Computed values

According to r2SCAN meta-GGA, MgMnN2 in R-3m has an atomic volume of 9 Å^3/atom. According to r2SCAN meta-GGA, LaAgNb2O7 in P4/mmm has a crystal density of 4.93 g cm⁻³, an energy relative to the most stable decomposition products of 60 meV/atom and a cohesive energy of 6.36 eV per atom. At the HSE06 hybrid DFT level, ZnAl2GeN4 in I-42m shows a computed minimum direct band gap of 4.23 eV. According to derived from DFT (r2SCAN), K2HgSiTe4 in I-42m has an energy gap Eg of the r²SCAN calculation used as input to G₀W₀ of 0.99 eV. At the r2SCAN meta-GGA level, CuCdAlS3 in C2221 shows a crystal density of 4.04 g cm⁻³, an energy relative to the most stable decomposition products of 21 meV/atom and a cohesive energy of 3.80 eV per atom. As measured, OsSi (P213) has a formation enthalpy of -65.2 kJ/mol (298 K). According to r2SCAN meta-GGA, FeSi-type OsSi in P213 has a formation energy from the elements of -0.4 eV per atom. According to r2SCAN+U, double perovskite Sr2MnTeO6 in P21/c has an atomic volume of 13 Å^3/atom. At the r2SCAN+U level, NaCrF4 in P21/c shows an elastic shear modulus of 19 GPa and a Young's modulus (Y) of 51 GPa.